Calculated properties

According to r2SCAN+U, CaV5O7 (P2_1/m, #11) has a B/G ratio of 2.17, a compressional wave velocity of 7.64 km/s, a shear sound velocity of 4.08 km/s, a Debye-averaged speed of sound of 4.56 km/s, a Debye temperature T_D of 622 K and a theoretical minimum κ_L of 1.8 W/(m·K).
According to DFT (r2SCAN), Pt6CuSn (Fm-3m, #225) (remark: metallic, and in good metals electrons carry most of the heat) has a B/G ratio of 3.46, a compressional wave velocity of 4.20 km/s, a shear sound velocity of 1.92 km/s, a Debye-averaged speed of sound of 2.16 km/s, a Debye temperature T_D of 258 K and a theoretical minimum κ_L of 0.72 W/(m·K).
At the DFT (r2SCAN) level, Sc3NiCu2Al3 (P-62m, #189) (remark: metallic, and in good metals electrons carry most of the heat) shows a B/G ratio of 2.31, a compressional wave velocity of 6.12 km/s, a shear sound velocity of 3.21 km/s, a Debye-averaged speed of sound of 3.59 km/s, a Debye temperature T_D of 422 K and a theoretical minimum κ_L of 1.1 W/(m·K).
At the DFT (r2SCAN) level, CaY3S4 (I4/mmm, #139) (remark: metallic, and in good metals electrons carry most of the heat) shows a B/G ratio of 1.69, a compressional wave velocity of 6.19 km/s, a shear sound velocity of 3.56 km/s, a Debye-averaged speed of sound of 3.96 km/s, a Debye temperature T_D of 424 K and a theoretical minimum κ_L of 0.96 W/(m·K).
At the DFT (r2SCAN) level, LaYCoCu (Amm2) (remark: metallic, and in good metals electrons carry most of the heat) shows a B/G ratio of 2.61, a compressional wave velocity of 3.56 km/s, a shear sound velocity of 1.79 km/s, a Debye-averaged speed of sound of 2.01 km/s, a Debye temperature T_D of 212 K and a theoretical minimum κ_L of 0.50 W/(m·K).
According to DFT (r2SCAN), Ca2Ni6P3 (P-62m, #189) (remark: metallic, and in good metals electrons carry most of the heat) has a B/G ratio of 1.86, a compressional wave velocity of 6.29 km/s, a shear sound velocity of 3.52 km/s, a Debye-averaged speed of sound of 3.92 km/s, a Debye temperature T_D of 484 K and a theoretical minimum κ_L of 1.3 W/(m·K).
According to r2SCAN+rVV10, Ba2CaBi2 (P-3m1, #164) has a B/G ratio of 3.08, a compressional wave velocity of 2.62 km/s, a shear sound velocity of 1.25 km/s, a Debye-averaged speed of sound of 1.41 km/s, a Debye temperature T_D of 120 K and a theoretical minimum κ_L of 0.23 W/(m·K).
According to DFT (r2SCAN), SrHf2N3 (Immm, #71) (remark: metallic, and in good metals electrons carry most of the heat) has a B/G ratio of 1.86, a compressional wave velocity of 5.51 km/s, a shear sound velocity of 3.08 km/s, a Debye-averaged speed of sound of 3.43 km/s, a Debye temperature T_D of 418 K and a theoretical minimum κ_L of 1.1 W/(m·K).
According to DFT (r2SCAN), Cu2CdGeSe2S2 (C2, #5) has a B/G ratio of 2.58, a compressional wave velocity of 4.53 km/s, a shear sound velocity of 2.29 km/s, a Debye-averaged speed of sound of 2.57 km/s, a Debye temperature T_D of 276 K and a theoretical minimum κ_L of 0.66 W/(m·K).
At the DFT (r2SCAN) level, LaGaO3 (lanthanum gallate) (P4/mbm, #127) shows a B/G ratio of 1.87, a compressional wave velocity of 6.75 km/s, a shear sound velocity of 3.78 km/s, a Debye-averaged speed of sound of 4.20 km/s, a Debye temperature T_D of 550 K and a theoretical minimum κ_L of 1.5 W/(m·K).
According to r2SCAN+rVV10, Ba2TbInSe5 (Cmc2_1, #36) has a B/G ratio of 1.76, a compressional wave velocity of 3.50 km/s, a shear sound velocity of 1.99 km/s, a Debye-averaged speed of sound of 2.21 km/s, a Debye temperature T_D of 212 K and a theoretical minimum κ_L of 0.43 W/(m·K).
According to DFT (r2SCAN), Mg2IrAl (P6_3/mmc, #194) (remark: metallic, and in good metals electrons carry most of the heat) has a B/G ratio of 2.27, a compressional wave velocity of 5.05 km/s, a shear sound velocity of 2.66 km/s, a Debye-averaged speed of sound of 2.98 km/s, a Debye temperature T_D of 342 K and a theoretical minimum κ_L of 0.86 W/(m·K).
According to DFT (r2SCAN), Ba2Al3Si (Pmm2, #25) (remark: metallic, and in good metals electrons carry most of the heat) has a B/G ratio of 1.28, a compressional wave velocity of 5.04 km/s, a shear sound velocity of 3.12 km/s, a Debye-averaged speed of sound of 3.44 km/s, a Debye temperature T_D of 330 K and a theoretical minimum κ_L of 0.65 W/(m·K).
According to DFT (r2SCAN), ZrNiCu (Cmcm, #63) (remark: metallic, and in good metals electrons carry most of the heat) has a B/G ratio of 2.69, a compressional wave velocity of 5.42 km/s, a shear sound velocity of 2.70 km/s, a Debye-averaged speed of sound of 3.03 km/s, a Debye temperature T_D of 368 K and a theoretical minimum κ_L of 1.0 W/(m·K).
At the r2SCAN+rVV10 level, C12H12N2Te2 (P-1, #2) shows a B/G ratio of 1.89, a compressional wave velocity of 2.82 km/s, a shear sound velocity of 1.57 km/s, a Debye-averaged speed of sound of 1.75 km/s, a Debye temperature T_D of 232 K and a theoretical minimum κ_L of 0.66 W/(m·K).
According to DFT (r2SCAN), RhSbS3 (Pnma, #62) has a B/G ratio of 1.56, a compressional wave velocity of 4.34 km/s, a shear sound velocity of 2.55 km/s, a Debye-averaged speed of sound of 2.83 km/s, a Debye temperature T_D of 310 K and a theoretical minimum κ_L of 0.71 W/(m·K).